Computed values

According to MVS, TaRhAu in I4mm (-3.6% biaxial strain in the (001) plane) has a reflectance R at λ = 589 nm of 42.24 %, a refractive index n (λ = 589 nm) of 4.079, an Im(ñ) at 589 nm of 1.566, a refractive index n (λ = 193 nm) of 1.479 and an Im(ñ) at 193 nm of 2.402. According to PET-OMat-S (machine-learned potential), rhombohedral NiCo2TiO6 in #146 (remark: without LO-TO splitting) has a highest-frequency Γ mode without LO–TO splitting of 657 1/cm. At the HSE06 level, URhGa5 in P4/mmm (+2.4% uniaxial strain along [100]) shows a theoretical band-gap energy of 0.00 eV. According to HSE06, monoclinic Au2ZnSiS3Te in #8 has a theoretical band-gap energy of 1.08 eV.